According to r2SCAN+rVV10, a vanadium atom occupying a W lattice site in WOCl$_4$ (I4, #79) (1 out of 5) has a net spin moment of the cell of 1 μB and a largest spin moment on one atom of 0.200 μB.
According to TM, the (110) surface of Au$_5$Zn$_2$Al$_2$ (C2/m, #12) (8.2 Å thick film) (remark: doubtful: it includes the strain energy of another functional's geometry) has a surface energy of 1.36 J/m².
At the AM05 level, a (110) film of SnSe (about 8 Å thick, with tellurium in place of the outermost selenium) shows a calculated band gap of 0.00 eV.
According to r²SCAN, the (100) surface of BaVAs$_2$O$_8$ (C2/m, #12) (4.1 Å thick film) has a largest spin moment on one atom of 0.339 μB.
At the GGA-PBEsol level, a V$_\text{P}$[0] center (site 1 of 2) in In$_5$N$_3$P$_2$ (R3m, #160) (30-atom cell, chemical potentials of the pure elements) (remark: doubtful: it relaxed to a cell whose proportions differ from the given one's by over 8%) shows a defect formation energy of 0.42 eV.
According to r²SCAN, TiVW4N6 (Pm) has a density of states within about 0.4 eV of the Fermi level of 0.426 states/eV per atom.
According to GGA-PBEsol, a neutral Bi interstitial in Sc5SbBi4 (Immm) (30-atom cell, from the pure elements) has a defect formation energy of 3.58 eV.
According to r2SCAN-L, a neutral Hg-on-Zn antisite (site 3 of 3) in CdHg3Zn3Te7 (R3m) (42-atom cell, from the pure elements) (remark: doubtful: it includes the strain energy of another functional's geometry) has a defect formation energy of 0.77 eV.
At the GGA-PBEsol level, TaNbMoCr (F$\bar{4}$3m, #216) shows a density of states within about 0.2 eV of the Fermi level of 0.751 states/eV per atom and a mean Fermi velocity of 6.129 10⁵ m/s.
At the HSE level, the (11-20) surface of LiRuO3 (R-3c) (5.1 Å film) shows a calculated band gap of 0.00 eV.
According to HSE, a V$_\text{Pd}$[0] center (next to 4 Cu, 4 Pd and 4 Sn) in Pd$_2$CuSn (P4/mmm, #123) (32-atom host supercell) has a density of states within about 0.4 eV of the Fermi level of 0.375 states/eV per atom.
At the HSE level, Y$_3$Cu$_2$Ga$_9$ (C2/m, #12) shows a density of states within about 0.4 eV of the Fermi level of 0.294 states/eV per atom.
According to r²SCAN, the (010) surface of La$_2$FeCoCGe$_2$ (Cm, #8) (4.0 Å thick film) (remark: doubtful) has a density of states within about 0.2 eV of the Fermi level of 0.416 states/eV per atom, a spin polarisation near the Fermi level of 0.58 % and a largest spin moment on one atom of 1.924 μB.
At the HSE level, a V$_\text{Ge}$[0] center (next to 3 Ge and 6 Sc) in Sc$_3$Ge$_4$ (Cmcm, #63) (scandium-rich, 42 atoms/cell) (remark: doubtful: it includes the strain energy of another functional's geometry) shows a defect formation energy of 0.16 eV.
According to GGA-PBEsol, a Bi$_\text{Ca}$ center (site 1 of 3) in SrCa$_5$O$_6$ (C2/m, #12) (1 out of 15) has a substitution energy of 5.79 eV.
According to RS-DDH, a P$_\text{S}$ center (next to 3 Ba, 1 Ca and 2 Sr) in Ba$_2$SrCaS$_4$ (P2/m, #10) (1 out of 16) has a net spin moment of the cell of 1 μB.